## amorphous SiO2 surface with an OH density of 4.1 nm⁻², trimethylindium adsorbed on a full inhibitor layer of (dimethylamino)trimethylsilane (bound by SiMe3(NMe2) + H* → SiC3H9* + C2H7N; 2.8 per nm²), lateral cell area: 1.45 nm²
rev-vdW-DF2//r²SCAN+rVV10 results
remark: not checked against measurements; one patch of a glass that a learned potential made; the slab has a lower form
molecular adsorption energy, E(surface + molecule) − E(surface) − E(molecule): -0.43 eV

## amorphous HfO2 surface with an OH density of 6.7 nm⁻², MoO2Cl2 adsorbed on a full inhibitor layer of acetic acid (bound by AcOH + OH* → C2H3O2* + H2O; 6.7 per nm²), lateral cell area: 1.19 nm²
ωB97M-V//r²SCAN+rVV10 results
remark: not checked against measurements; one patch of a glass that a learned potential made
molecular adsorption energy, E(surface + molecule) − E(surface) − E(molecule): -1.11 eV

## AlN(0001), with NH2 on three in four of the top Al atoms and NH3 on the rest, Mo(CO)6 adsorbed, 1.00 nm² cell
optB88-vdW//r²SCAN+rVV10 results
remark: not checked against measurements; the polar slab has an unscreened field
molecular adsorption energy, E(surface + molecule) − E(surface) − E(molecule): -0.53 eV

## bare Mo(110) slab, MoCl5 adsorbed on a full inhibitor layer of methanethiol (bound by MeSH → CH3S* + ½ H2; 7.8 per nm²), less one molecule per cell,, lateral cell area: 1.54 nm²
r²SCAN+rVV10 results
remark: not checked against measurements; the adsorbed precursor is ionized, so this holds only at about one per cell
molecular adsorption energy, E(surface + molecule) − E(surface) − E(molecule): -2.75 eV

## amorphous Al2O3 surface with an OH density of 7.2 nm⁻², Mo(CO)6 adsorbed on a full inhibitor layer of 1,3-dimethylimidazol-2-ylidene (bound by IMe → IMe*; 0.9 per nm²), lateral cell area: 1.11 nm²
ωB97M-V//r²SCAN+rVV10 results
remark: not checked against measurements; one patch of a glass that a learned potential made; the slab has a lower form
molecular adsorption energy, E(surface + molecule) − E(surface) − E(molecule): -0.90 eV

## amorphous TiO2 surface with an OH density of 4.1 nm⁻², aniline adsorbed, lateral cell area: 1.46 nm²
ωB97M-V//r²SCAN+rVV10 results
remark: not checked against measurements; one patch of a glass that a learned potential made
molecular adsorption energy, E(surface + molecule) − E(surface) − E(molecule): -1.37 eV

## amorphous Ta2O5 surface with an OH density of 4.7 nm⁻², (dimethylamino)trimethylsilane adsorbed, lateral cell area: 1.27 nm²
ωB97M-V//r²SCAN+rVV10 results
remark: not checked against measurements; one patch of a glass that a learned potential made; the slab has a lower form
molecular adsorption energy, E(surface + molecule) − E(surface) − E(molecule): -1.49 eV

## bare C54-TiSi2(001), tricarbonyl(trimethylenemethane)ruthenium adsorbed on a full inhibitor layer of aniline (bound by aniline → C6H6N* + H*; 4.5 per nm²), less one molecule per cell,, 1.57 nm² cell
rev-vdW-DF2//r²SCAN+rVV10 results
remark: not checked against measurements; the slab has a lower form
molecular adsorption energy, E(surface + molecule) − E(surface) − E(molecule): -0.57 eV

## wurtzite-type CoO(0001) surface with a bridging OH coverage of 5.7 nm⁻² (model of the native oxide of Co), HfCl4 adsorbed on a full inhibitor layer of acetic acid (bound by AcOH + OH* → C2H3O2* + H2O; 5.7 per nm²), less one molecule per cell,, lateral cell area: 1.40 nm²
rev-vdW-DF2//r²SCAN+rVV10 results
remark: not checked against measurements; includes a rearrangement of the surface; this method nearly closes the oxide's gap
molecular adsorption energy, E(surface + molecule) − E(surface) − E(molecule): -1.77 eV

## bare Cu(111) slab, trichloro(cyclopentadienyl)hafnium adsorbed on a full inhibitor layer of acetylacetone (enol) (bound by Hacac → C5H7O2* + ½ H2; 2.7 per nm²), less one molecule per cell,, lateral cell area: 1.48 nm²
rev-vdW-DF2//r²SCAN+rVV10 results
remark: not checked against measurements; the inhibitors move aside, over an unknown barrier
molecular adsorption energy, E(surface + molecule) − E(surface) − E(molecule): -0.67 eV

## bare Ru(0001) slab, tricarbonyl(trimethylenemethane)ruthenium adsorbed on a full inhibitor layer of C6H6 (bound by C6H6 → C6H6*; 2.5 per nm²), lateral cell area: 1.57 nm²
r²SCAN+rVV10 results
remark: not checked against measurements
molecular adsorption energy, E(surface + molecule) − E(surface) − E(molecule): -0.54 eV

## amorphous Si3N4, surface groups: 4.3 NH2/nm² + 4.3 NH/nm², tetrakis(dimethylamido)hafnium adsorbed on a full inhibitor layer of benzotriazole (bound by benzotriazole + NH2* → C6H4N3* + NH3; 3.4 per nm²), less one molecule per cell,, lateral cell area: 1.16 nm²
optB88-vdW//r²SCAN+rVV10 results
remark: not checked against measurements; one patch of a glass that a learned potential made; the slab has a lower form
molecular adsorption energy, E(surface + molecule) − E(surface) − E(molecule): -1.38 eV